Q: What does r²SCAN give for triclinic MgLa6Pb [P1, triclinic]?
A: The V/N is 34.0 Å3/atom.

Task: estimate the EAM (force field) result for orthorhombic Co4NiPt2Cu5 [Pmm2, orthorhombic].
Answer: V/N 11.7 Å3/atom

Q: What does r²SCAN give for Bi at the Si position in tetragonal ThRh2Si2 [I4/mmm, tetragonal] (1 in 10)?
A: The lattice parameter a is 4.153 Å, the c is 10.25 Å, the mean dopant-site bond length (CN = 5) is 2.699 Å and the volume change per atom is 3.638 %.

Q: What does HSE06@PBE give for the (11-20) face of rhombohedral NaInS2 [R-3m, rhombohedral] (7.6 Å film)?
A: The calculated smallest direct gap is 3.282 eV.

Q: What does MACE-MPA-0 (machine-learned potential) give for the (100) face of orthorhombic CoNiSi4 [Pmmn, orthorhombic] (7.5 Å film)?
A: The surface energy σ is 1.40 J/m².

Q: What does PBEsol give for TiTaO4 [I41md]?
A: The density of electronic states g(E) within roughly 0.4 eV on either side of the Fermi level is 0.463 states/eV per atom, the spin polarization near E_F is 58.13 % and the maximum site-projected spin moment is 0.659 μB.

Task: estimate the PBEsol result for Cu2ICl [P-4m2] (remark: doubtful: differences from other cells or methods may come from unequal k-meshes, smearings or other settings).
Answer: static dielectric constant 8.4

Task: estimate the PBE result for tetragonal ordered Ba3Hf0.5Ti0.5O5 [I-42m, tetragonal].
Answer: mass density 5.916 g/cm^3, average nearest-neighbor distance 2.269 Å, lattice parameter a 7.449 Å, c 12.24 Å, average nearest-neighbor distance around Ti (CN = 4) 1.835 Å and average nearest-neighbor distance around Hf (CN = 4) 1.942 Å

Q: What does PET-MAD-S 1.6 (machine-learned potential) give for Sb at the Mg position (next to 2 P and 2 Se) in tetragonal Mg4P2Se [P4/mmm, tetragonal] (1 in 16)?
A: The substitution energy E_sub is 1.19 eV.

Q: What does PBEsol give for a neutral vacancy on the Ge sublattice (site 3 of 7) in trigonal Ge7C [P3m1, trigonal] (32-atom cell)?
A: The average outward breathing displacement of the defect's nearest neighbours is -0.463 Å and the maximum host-atom displacement Δr_max is 0.500 Å.

Task: estimate the PBEsol result for the (10-10) face of hexagonal NiS (8.8 Å film).
Answer: average nearest-neighbor distance 2.301 Å, extent of the slab's atomic coordinates along the surface normal 7.710 Å and minimum interatomic distance 2.286 Å

Task: estimate the PBEsol result for tetragonal YSc2InN4 [I-4m2, tetragonal] (remark: doubtful).
Answer: static dielectric constant 70.0